Calculated properties

Compound; Space group; Case; Functional; Remark; Result
surface step CH3NC(CH3)NC* + O* → CH2NC(CH3)NC* + OH* on the (10-15) face of ruthenium; -; -; RPBE//rev-vdW-DF2; -; activation barrier from the separately adsorbed reactants 1.68 eV
C; Fd-3m; interstitial C next to interstitial H, charge +1, Cs symmetry; HSE06 at r2SCAN's lattice; -; bond length C-H (at the defect) 1.013 Å
N2 on am-HfO2 with a surface OH concentration of 6.7×10¹⁴ cm⁻²; -; not dissociated, surface concentration 0.84E14 cm-2; HSE06-D3//r2SCAN+rVV10; "not checked against measurements; one small patch, and a learned potential made the glass"; adsorption energy (negative if bound) -0.30 eV
dried amorphous SiO2, with strained, exposed Si and 1.4 free OH per nm²; -; "surface O atom (bonded to Si, and to Hf of the adsorbate; 0.8 Å below the adsorbate-free surface's top heavy atom) beside reacted HfCl4 (split into Cl3Hf (on O) and Cl (on Si)), coverage 0.69 per nm²"; r2SCAN ΔSCF on r2SCAN+rVV10 geometries; "its lab check passed, but had no case like this; one small patch, and a learned potential made the glass; the surface is metastable, as it has a lower form; other products may be lower"; "core-level O 1s binding energy (from the vacuum level of the adsorbate-free surface, calibrated to one measured line) 537.52 eV; core-level O 1s binding-energy shift (relative to the substrate's own line) -0.64 eV; initial-state part of the O 1s shift (relative to the substrate's own line) 0.04 eV; final-state (screening) part of the O 1s shift (relative to the substrate's own line) -0.68 eV"
adsorbate-free (111) surface of CoSi2 with Si/Co/Si as its top three atomic layers; -; "surface Si atom (bonded to 3 Co and 3 Si, and to F of the adsorbate; 0.1 Å below the adsorbate-free surface's top heavy atom) beside reacted CF3 (split into CF2 (on Co and Si) and F (on Si)), adsorbed at an areal density of 0.91/nm²"; PBEsol ΔSCF on r2SCAN+rVV10 geometries; "its lab check passed, but had no case like this; other products may be lower"; "core-level Si 2p3/2 binding energy (from the Fermi level, calibrated to one measured line) 99.89 eV; core-level Si 2p3/2 binding-energy shift (relative to the substrate's own line) 0.31 eV"
bare W(110); -; "reaction Ru(EtCp)2 → C14H17Ru* + H* (by C-H scission; Ru(EtCp)2 = bis(ethylcyclopentadienyl)ruthenium) at a full inhibitor layer of acetylacetone (enol) (bound by Hacac → C5H7O2* + ½ H2; 2.7 per nm²), 1.48 nm² cell"; rev-vdW-DF2//r2SCAN+rVV10; "not checked against measurements; an unconfirmed saddle"; "transition-state energy (relative to the separated reactants) 1.37 eV; activation barrier (from the adsorbed state) 2.04 eV; shift of the transition-state energy by the inhibitor (inhibited less uninhibited surface, each at its best site) 4.83 eV"
gas-phase reaction Ag(hfac)(PEt3) → Ag(hfac) + PEt3; -; hfac: hexafluoroacetylacetonato; a collision-limit estimate on PBE0-D3(BJ); not checked against measurements; "log10 of an upper bound on the high-pressure rate constant in s⁻¹ (200 °C) -2.3; log10 of an upper bound on the high-pressure rate constant in s⁻¹ (300 °C) 1.4; log10 of an upper bound on the high-pressure rate constant in s⁻¹ (400 °C) 4.1"
gas-phase dissociation Mg(NMe2) → Mg + NMe2; -; -; r2SCAN-D4//ωB97X-D3(BJ); not checked against measurements; bond dissociation energy at 0 K 1.34 eV
ligand-exchange equilibrium [Zr(OH)2(H2O)6]²⁺ + NH2OH ⇌ [Zr(NH2O)(OH)(H2O)5]²⁺ + 2 H2O in water; -; ligand, in any protonation state: hydroxylamine; LC-ωPBE-D3(BJ)/SMD//B3LYP-D4 with no outer waters; not checked against measurements, and ωB97M-V/SMD's mean absolute error on binding constants is 8.1 log units; log10 of the equilibrium constant at 25 °C 9.0
the aqueous cleavage of the Zr-O bond of Zr(OH)3-OSi(OH)3 (a cluster model of a silicate of Zr) by H3PO4; -; 3 further explicit waters, etchant at 1 mol/L, a path on which the metal first binds the new group; r2SCAN-D4/SMD//B3LYP-D4; "this method missed its lab check; in ωB97M-V/SMD it lies below a neighboring minimum, so is no barrier from that side; includes the metal's uptake of water; the metal may hold too few waters; forms with a further bridge, which can be much lower, were left out"; Gibbs energy of the second transition state relative to the separated reactants (2 H transfers, 25 °C) -60.0 kJ/mol
MoO2Br2* → MoO2Br* + Br* on Mo(110) already carrying 6.2 × 10¹⁴ O adatoms/cm²; -; simulation cell of 1.12 nm² in the surface plane; RPBE//rev-vdW-DF2; "the layer rearranges into a higher form than its reference, and a lower one may exist; it may split as it lands"; activation barrier from the adsorbed reactant 0.35 eV
Si–N bond-breaking reaction between OH⁻ and a cluster mimicking silicon nitride (Si(NHSiH3)2F-NHSiH3) under aqueous conditions; -; 3 additional explicit water molecules, 1 M etchant, associative mechanism; PBE0-D3(BJ)/SMD//B3LYP-D4; "this method missed its lab check; ωB97M-V's Si-N barriers are far below those from measured etch rates"; "Gibbs energy barrier at 25 °C (largest rise from the reactants or any minimum reached first) 57.2 kJ/mol; log10 of the Eyring rate per bond in s⁻¹ (25 °C, 1 mol/L of etchant) 2.8"